Within PBEsol, NiMo in P4/mmm is found to have a formation energy of -0.01 eV/atom.
WMoTe4 in P-3m1 was studied in rev-vdW-DF2, where its formation energy equals -0.15 eV/atom.
gallium selenide (GaSe) in F-43m was studied in r2SCAN (remark: doubtful: it includes the strain energy of another functional's geometry), where its formation energy equals -0.22 eV/atom. Measurements on GaSe (phase not stated) find a formation enthalpy of -161.2 kJ/mol.
GeBiSbTe4 in I-4m2 was studied in SCAN (remark: doubtful: it includes the strain energy of another functional's geometry), where its formation energy equals 0.00 eV/atom.